With r2SCAN molecular dynamics, we obtain for the recoil ejection of O from the surface of rearranged form of bare monoclinic HfO2(001) (kick 25° from the outward normal at a random open azimuth to the O atom, which has 2 O-Hf bonds to the surface and is outermost, 1.06 nm² cell at 0 K, one trajectory after a recoil of 10.83 eV) an out-of-plane kinetic energy of the oxygen atom at 5.72 fs of 6.86 eV, an out-of-plane kinetic energy of the oxygen atom at 11.59 fs of 4.03 eV, an out-of-plane kinetic energy of the oxygen atom at 20.64 fs of 2.14 eV, an out-of-plane kinetic energy of the oxygen atom at 31.98 fs of 1.25 eV, an out-of-plane kinetic energy of the oxygen atom at 45.75 fs of 0.77 eV and an out-of-plane kinetic energy of the oxygen atom at 64.02 fs of 0.55 eV. Calculations on the recoil ejection of O from the surface of α-quartz SiO2(0001) with 9.7 F per nm² (individual trajectory of oxygen recoiling perpendicularly outward from 1.87 Å below the slab's highest atom, initial kinetic energy 12.62 eV, 2 O–Si bonds to the surface, 0 K, 1.44 nm² cell) with r2SCAN molecular dynamics yield an out-of-plane kinetic energy of the oxygen atom at 69.94 fs of 0.42 eV, an out-of-plane kinetic energy of the oxygen atom at 90.94 fs of 0.37 eV and an out-of-plane kinetic energy of the oxygen atom at 114.94 fs of 0.35 eV. With r2SCAN molecular dynamics, we obtain for the recoil ejection of O from the surface of bare α-Al2O3(1-102) (11.69 eV O recoil perpendicular to and away from the surface, outermost site, 3 O–Al surface bonds, cell area 1.22 nm², 0 K, one run) an out-of-plane kinetic energy of the oxygen atom at 4.62 fs of 10.33 eV, an out-of-plane kinetic energy of the oxygen atom at 9.76 fs of 7.57 eV, an out-of-plane kinetic energy of the oxygen atom at 14.81 fs of 5.19 eV, an out-of-plane kinetic energy of the oxygen atom at 22.38 fs of 3.06 eV, an out-of-plane kinetic energy of the oxygen atom at 32.19 fs of 1.89 eV and an out-of-plane kinetic energy of the oxygen atom at 44.05 fs of 1.30 eV. With r2SCAN molecular dynamics, we obtain for the recoil ejection of O from the surface of rearranged form of bare β-Ga2O3(010) (8.276 eV O recoil perpendicular to and away from the surface, outermost site, 2 O–Ga surface bonds, cell area 1.37 nm², 0 K, one run) an out-of-plane kinetic energy of the oxygen atom at 73.04 fs of 0.43 eV. With r2SCAN molecular dynamics, we obtain for the recoil ejection of O from the surface of bare wurtzite ZnO(10-10) (7.07 eV O recoil perpendicular to and away from the surface, outermost site, 3 O–Zn surface bonds, cell area 1.34 nm², 0 K, one run) an out-of-plane kinetic energy of the oxygen atom at 5.95 fs of 6.17 eV, an out-of-plane kinetic energy of the oxygen atom at 12.71 fs of 4.03 eV, an out-of-plane kinetic energy of the oxygen atom at 19.88 fs of 2.27 eV, an out-of-plane kinetic energy of the oxygen atom at 30.82 fs of 1.47 eV, an out-of-plane kinetic energy of the oxygen atom at 43.82 fs of 0.93 eV and an out-of-plane kinetic energy of the oxygen atom at 61.75 fs of 0.56 eV. Calculations on the recoil ejection of O from the surface of initially bare TiN(100), then modified (N replaced by O: 8.4 per nm²) (individual trajectory of oxygen recoiling perpendicularly outward from 0.18 Å below the slab's highest atom, initial kinetic energy 9.712 eV, 5 O–Ti bonds to the surface, 0 K, 0.71 nm² cell) with r2SCAN molecular dynamics yield an out-of-plane kinetic energy of the oxygen atom at 49.93 fs of 1.55 eV and an out-of-plane kinetic energy of the oxygen atom at 60.57 fs of 1.40 eV.